Calculated properties

r²SCAN+rVV10 shifted to the HSE06 gap gives C13H11Cl2NO4 (space group P-1) an index of refraction at 44° to the a-axis for a wavelength of 589 nm of 1.66, a 589 nm refractive index along an indicatrix axis inclined at 39° to b of 1.87 and a 589 nm refractive index along an indicatrix axis inclined at 52° to b of 2.33.

r²SCAN+rVV10 shifted to the HSE06 gap gives C5H7CdCl2NO2 (space group P212121) a real part of the refractive index for E ∥ a at 589 nm of 1.60, a b-axis refractive index at 589 nm of 1.81 and a refractive index at 589 nm for light polarized along c of 1.90.

r²SCAN shifted to the HSE06 gap predicts that CdGaAlS4 (space group I-4) has an index of refraction at 589 nm for light polarized perpendicular to the c-axis of 2.33 and a refractive index at 589 nm for light polarized along c of 2.30.

r²SCAN+rVV10 shifted to the HSE06 gap predicts that CuSb2Xe4F20 (space group I-4) has an index of refraction at 589 nm for light polarized perpendicular to the c-axis of 1.54 and a refractive index at 589 nm for light polarized along c of 1.53.

r²SCAN shifted to the HSE06 gap with spin–orbit coupling gives tetragonal BiOI an index of refraction at 589 nm for light polarized perpendicular to the c-axis of 3.35 and a refractive index at 589 nm for light polarized along c of 2.88.

r²SCAN+rVV10 shifted to the HSE06 gap gives AgCdScBr6 (space group P-31c) an index of refraction at 589 nm for light polarized perpendicular to the c-axis of 2.15 and a refractive index at 589 nm for light polarized along c of 2.14.

r²SCAN+rVV10 shifted to the HSE06 gap predicts that K3Bi2ScTe6 (space group C2/m) has a refractive index along c* at a wavelength of 589 nm of 3.15, a real part of the refractive index for E ∥ a at 589 nm of 4.46 and a b-axis refractive index at 589 nm of 4.50.

r²SCAN shifted to the HSE06 gap predicts that ZnCO3 (space group Pnma) has a real part of the refractive index for E ∥ a at 589 nm of 1.67, a b-axis refractive index at 589 nm of 1.83 and a refractive index at 589 nm for light polarized along c of 1.80. When ZnCO3 (smithsonite) is measured, the refractive index is 1.621 (at 589 nm, along c, natural mineral). When ZnCO3 (smithsonite, R-3c) is measured, the refractive index is 1.848 (at 589 nm, in the basal plane, natural, about 1 wt% Fe, Mg, Ca oxides).

r²SCAN+U shifted to the HSE06 gap gives MgVF5 (space group C2/c) a refractive index at 589 nm for light polarized along c of 1.44, an index of refraction for 589 nm light polarized perpendicular to the bc-plane of 1.50 and a b-axis refractive index at 589 nm of 1.50.

r²SCAN shifted to the HSE06 gap predicts that KCaCuF6 (space group Imma) has a real part of the refractive index for E ∥ a at 589 nm of 1.61, a b-axis refractive index at 589 nm of 1.60 and a refractive index at 589 nm for light polarized along c of 1.65.

r²SCAN shifted to the HSE06 gap gives Ga8O5(BO4)(BO3)3 (space group Cm) a refractive index at 589 nm at 12° to the c axis of 1.68, an index of refraction at 32° to the a-axis for a wavelength of 589 nm of 1.69 and a b-axis refractive index at 589 nm of 1.73.

r²SCAN+rVV10 shifted to the HSE06 gap gives C11H13ON4Cl (space group P1) an index of refraction at 41° to the a-axis for a wavelength of 589 nm of 1.56, a 589 nm refractive index along an indicatrix axis inclined at 39° to b of 1.83 and a refractive index at 589 nm at 43° to the c axis of 2.01.